Simulation summary

* CdCa3S4 (space group Pmmm): EV93 (remark: doubtful) hole effective mass mh* harmonically averaged over directions 1.614 m_e
* CrMgRbI6 (space group P312): DFT-r2SCAN (remark: doubtful) hole effective mass mh* harmonically averaged over directions 0.894 m_e
* BiAlCl6 (space group R-3): DFT-PBEsol (remark: doubtful) hole effective mass mh* harmonically averaged over directions 1.282 m_e
* Au2KP (space group I-42d), +0.75% biaxial strain in the (001) plane: DFT-r2SCAN hole effective mass mh* harmonically averaged over directions 0.346 m_e, E(ε) − E(0) 0.208 meV/atom, average in-plane stress (σxx + σyy)/2 (tensile > 0) 0.169 GPa
* Sr2Ra2SiGe (space group P-4m2): DFT-r2SCAN (remark: doubtful: the gap is so narrow that the bands may be inverted) hole effective mass mh* harmonically averaged over directions 0.540 m_e
* beta-gallium(III) selenide, -1% uniaxial strain along [001]: DFT-PBEsol hole effective mass mh* harmonically averaged over directions 0.273 m_e, E(ε) − E(0) 0.620 meV/atom, applied uniaxial stress (σ > 0 for tension) -0.699 GPa
* AlScN2 (space group C2/m), on the lattice of InAlN2: DFT-r2SCAN hole effective mass mh* harmonically averaged over directions 0.457 m_e
* LuCd2SbO6 (space group C2/m), on the lattice of Ca2LuSbO6: AM05 (remark: doubtful) hole effective mass mh* harmonically averaged over directions 2.249 m_e
* MgZnO2 (space group Cm), -0.8% biaxial strain in the (001) plane: DFT-r2SCAN (remark: doubtful) hole effective mass mh* harmonically averaged over directions 1.047 m_e
* digallium pentatelluride (Ga2Te5) (space group I4/m): MS-PBEl hole effective mass mh* harmonically averaged over directions 0.477 m_e
* C17H15NO4 (space group P1), +2% biaxial strain in the (001) plane, other dimensions held: r2SCAN+D3(BJ) (remark: doubtful) hole effective mass mh* harmonically averaged over directions 6.715 m_e
* Bi2Ca4O (space group I4/mmm), +3.6% shear strain between [001] and [100]: GLLB-SC hole effective mass mh* harmonically averaged over directions 0.251 m_e
* C2N4O4Se3 (space group C2/c), on the lattice of C2N4O4S3: DFT-r2SCAN hole effective mass mh* harmonically averaged over directions 3.814 m_e
* AlHgCuTe3 (space group Cm): TASK hole effective mass mh* harmonically averaged over directions 0.273 m_e
* Al4In3P4As3 (space group R3m): DFT-r2SCAN hole effective mass mh* harmonically averaged over directions 0.265 m_e
* ZrIn2I6 (space group R-3): DFT (LDA) (remark: doubtful) hole effective mass mh* harmonically averaged over directions 0.508 m_e
* C5H4N2O2 (space group P21/m): HSE06+D3(BJ) (remark: doubtful) hole effective mass mh* harmonically averaged over directions 6.801 m_e
* AlGa2Sb2P (space group Imm2): SCAN+rVV10 hole effective mass mh* harmonically averaged over directions 0.138 m_e
* TaTl2NaSe4 (space group I-42m): DFT-r2SCAN (remark: doubtful) hole effective mass mh* harmonically averaged over directions 0.884 m_e
* C10H6S2 (space group P-1): r2SCAN+D3(BJ)+SOC hole effective mass mh* harmonically averaged over directions 3.794 m_e
* AgBGeSe4 (space group I-4): DFT-r2SCAN hole effective mass mh* harmonically averaged over directions 1.168 m_e, median optical transition energy 4.660 eV
* SnIn2SrO6 (space group R-3): DFT-HSE06 (remark: doubtful) hole effective mass mh* harmonically averaged over directions 1.752 m_e
* VMgSbO6 (space group Cm): DFT-HSE06 (remark: doubtful) hole effective mass mh* harmonically averaged over directions 4.765 m_e
* RbBrCl2 (space group R-3m), +1% biaxial strain in the (0001) plane: DFT-PBEsol hole effective mass mh* harmonically averaged over directions 1.851 m_e, E(ε) − E(0) 0.005 meV/atom, average in-plane stress (σxx + σyy)/2 (tensile > 0) 0.299 GPa
* ScB2N3 (space group P63/m), on the lattice of AlB2N3: vdW-DF3-opt2 hole effective mass mh* harmonically averaged over directions 1.755 m_e
* strontium pyrotantalate (Sr2Ta2O7) (space group Cmc21), -1.5% uniaxial strain along [010]: DFT-PBEsol (remark: doubtful) hole effective mass mh* harmonically averaged over directions 2.117 m_e
* Be4CdS3Te2 (space group Imm2), +1.12% shear strain between [001] and [100]: DFT-r2SCAN hole effective mass mh* harmonically averaged over directions 0.456 m_e, E(ε) − E(0) 0.370 meV/atom, shear stress component 0.543 GPa
* sodium lanthanum titanate (NaLaTi2O6) (space group P4/mmm), +2% biaxial strain in the (100) plane: DFT-r2SCAN (remark: doubtful) hole effective mass mh* harmonically averaged over directions 1.224 m_e
* nickel orthosilicate (Ni2SiO4) (space group Fd-3m): DFT-PBEsol (remark: doubtful) hole effective mass mh* harmonically averaged over directions 1.455 m_e
* C11H17NO3 (space group P1), +1.5% uniaxial strain along [001]: rVV10 (remark: doubtful) hole effective mass mh* harmonically averaged over directions 4.529 m_e
* Ag2InAlSSe3 (space group P1): optB86b-vdW+U hole effective mass mh* harmonically averaged over directions 0.310 m_e
* Rb2O8IBr (space group I-4m2): DFT-r2SCAN (remark: doubtful) hole effective mass mh* harmonically averaged over directions 3.830 m_e